Simulation summary

According to HSE06 on r2SCAN geometries, an O atom (neighbours Ga at 1.86 Å (which has 4 O), In at 2.10 Å (3 O), In at 2.19 Å (6 O); 2.96 Å from the defect) at an O vacancy holding one H (charge 0; as H on metal; the missing O was bonded to 2 In and 1 Zn; nearest metals Zn at 1.7 Å, In at 2.3 Å, In at 2.4 Å, Ga at 3.2 Å and Ga at 3.7 Å) in amorphous InGaZnO4 of low density (4.75 g/cm³) (remark: not checked against measurements; a learned potential made the glass; this form is never the stable one in HSE06) has a ¹⁷O a_iso of -80.5 MHz, a principal value of A(¹⁷O) with the smallest magnitude of -70.6 MHz, a principal ¹⁷O hyperfine coupling constant of intermediate magnitude of -71.0 MHz and an oxygen-17 principal hyperfine parameter A of largest magnitude of -99.9 MHz.